First-principles data

Ta(C<sub>2</sub>H<sub>4</sub>)Cl<sub>4</sub> surface species on an Al<sub>3</sub>Ta(110) slab with aluminum termination was studied in rev-vdW-DF2, where its longest Ta–Cl bond in the adsorbed species equals 2.70 Å.
Ta(CH<sub>3</sub>)<sub>2</sub>Cl<sub>2</sub>* on the N-terminated ε-TaN(10-11) surface was studied in rev-vdW-DF2 (remark: some starts fell apart, so it may be short-lived), where its longest Ta–Cl bond in the adsorbed species equals 2.74 Å.